Simulation summary

Within HSE06, O at an interstitial site in amorphous Ga-Zn oxide (Ga:Zn = 1:5 at. ratio) (at a site where it rests at charge 0 as a peroxide ion, with O bonded to Ga at 1.93 Å, Zn at 2.03 Å, Zn at 2.18 Å, and O bonded to Zn at 2.07 Å, Ga at 2.25 Å) (remark: a learned potential made the glass; not checked against measurements, and a related check on crystals missed; one site in one model) is found to have a trap level Et − Ev (0/2−) of 1.29 eV.

A calcium dopant on a gallium site in beta-gallium oxide (No. 12) (on the 4i site with 6 O neighbours at a mean 2.00 Å) was studied in DD-RSH-CAM (remark: a lower state may be missing; the carriers may be the host's own; a charge may not be stable; the host's gap may be too wide; this method missed its lab check), where its trap level Et − Ev (1+/0) equals 1.34 eV and its trap depth Ec − Et (1+/0) equals 4.40 eV.

Within DD-RSH-CAM, a molybdenum interstitial in zincblende boron arsenide (remark: a lower state may be missing; less sure for a partly filled d or f shell; this method missed its lab check) is found to have a trap level Et − Ev (1+/0) of 0.52 eV and a trap depth Ec − Et (1+/0) of 1.27 eV.

A substitutional gallium dopant paired with a substitutional gallium dopant in silicon (in its lowest form at each charge) was studied in DD-r2SCAN, where its trap level Et − Ev (0/1−) equals 0.44 eV, its ∂(ε(0/-1) − E_VBM)/∂P equals -14 meV/GPa and its pressure coefficient of the (0/-1) transition level relative to the conduction band, as depth below the CBM equals -3 meV/GPa.

Within HSE06 on r2SCAN geometries, Al_i in amorphous TeO₂ (mean over cells' lowest sites) (remark: not checked against measurements; a learned potential made the glass; a charge between them is left out, as it didn't stay on the guest) is found to have a trap level Et − Ev (3+/1+) of 2.31 eV.

Within r2SCAN+rVV10, Bi adatom on free-standing monolayer 2H-MoS₂ (remark: the carrier is lower when delocalised; such values missed their lab check) is found to have a trap level Et − Ev (0/1−) of 2.26 eV, a trap depth Ec − Et (0/1−) of -0.49 eV and an ε(0/-1) − E_vac of -3.90 eV.

the O adatom on free-standing monolayer SnSe (puckered) was studied in r2SCAN+rVV10 with spin–orbit coupling (remark: the same atoms are lower as another defect; a charge between them is left out, and may be lower; an unsure charge correction; such values missed their lab check), where its trap level Et − Ev (2+/0) equals -0.25 eV, its trap depth Ec − Et (2+/0) equals 1.55 eV and its ε(+2/0) − E_vac equals -4.90 eV.

Within r2SCAN with HSE06 band edges + a hydrogenic model with r2SCAN's band mass, Si on As's site in zinc-blende GaAs (F-43m) (remark: spin-orbit coupling matters here, and is left out; this method missed its lab check) is found to have a trap level Et − Ev (0/1−) of 0.03 eV and a trap depth Ec − Et (0/1−) of 1.33 eV. As measured, GaAs (F-43m) has a defect level above the valence band of 34.8 meV (for Si, acceptor).